r2SCAN+U gives Sr5Ti5O13 [P-1] a maximum integrated spin magnetization within an atomic sphere of 0.69 μB.
r2SCAN+U gives NiSe$_{3}$O$_{9}$ [Cc, No. 9] a maximum integrated spin magnetization within an atomic sphere of 1.72 μB, an average spin splitting within 1 eV below the valence band maximum of 0.024 eV and an average spin splitting in the lowest 1 eV of unoccupied states of 0.037 eV.
r2SCAN meta-GGA predicts that 6H-perovskite NaBa$_{3}$Ir$_{2}$O$_{9}$ has a maximum integrated spin magnetization within an atomic sphere of 0.94 μB.
r2SCAN meta-GGA predicts that Hf2VNi [P4/mmm] has a maximum integrated spin magnetization within an atomic sphere of 2.17 μB.